Simulation summary

At the DFT (r2SCAN) level, tetragonal ordered MgGa$_{4.5}$Al$_{0.5}$ (space group P4/mmm) (remark: metallic, and in good metals electrons carry most of the heat) shows a bulk-to-shear modulus ratio of 4.59, a longitudinal sound velocity v$_{L}$ of 3.75 km s⁻¹, a transverse acoustic velocity of 1.54 km s⁻¹, a mean sound velocity v$_{m}$ of 1.74 km s⁻¹, a Debye temperature of 199 K and a minimum lattice thermal conductivity of 0.56 W m⁻¹ K⁻¹. At the DFT (r2SCAN) level, tetragonal ScPtAu$_{2}$ intermetallic (space group I-4m2) shows a Pt–Au nearest-neighbor distance of 2.85 Å and a Sc–Au nearest-neighbor distance of 2.85 Å. According to DFT (r2SCAN), orthorhombic Zr$_{6}$CuZn$_{5}$ intermetallic (space group Immm) has a bulk resistivity times mean free path along the axis where the product is largest of 24.2 ×10⁻¹⁶ Ω m². At the DFT (r2SCAN) level, orthorhombic Rh$_{3}$Ir$_{2}$Pt$_{3}$ intermetallic (space group Immm) shows a DOS at the Fermi level of 1.22 per eV per atom.